Calculated properties

1. CoPt5 (P-62m): PBEsol lowest optical phonon at the zone centre (negative if imaginary) 75.62 cm⁻¹
2. Ca2Bi3 (C2/m): PET-OMat-S (machine-learned potential) lowest optical phonon at the zone centre (negative if imaginary) 29.22 cm⁻¹
3. rhombohedral Ni$_{2}$Co$_{3}$Fe$_{2}$ (R3m, rhombohedral): PBEsol lowest optical phonon at the zone centre (negative if imaginary) 56.01 cm⁻¹
4. CuGaOS (P21/c): SevenNet-0 (machine-learned potential) (remark: doubtful: it relaxed to a cell whose proportions differ from the given one's by over 8%) lowest optical phonon at the zone centre (negative if imaginary) 32.36 cm⁻¹
5. tetragonal ZnTl$_{2}$F$_{4}$ (I4/mmm, tetragonal): PBEsol lowest optical phonon at the zone centre (negative if imaginary) 32.96 cm⁻¹
6. tetragonal Nb$_{6}$Ta (I4/mmm, tetragonal): SevenNet-0 (machine-learned potential) lowest optical phonon at the zone centre (negative if imaginary) 37.55 cm⁻¹
7. orthorhombic Ag$_{2}$SiTe$_{3}$ (Imm2, orthorhombic): PBEsol lowest optical phonon at the zone centre (negative if imaginary) 26.63 cm⁻¹
8. Sc3RhAl3Si2 (P-62m): SevenNet-l3i5 (machine-learned potential) lowest optical phonon at the zone centre (negative if imaginary) 129.5 cm⁻¹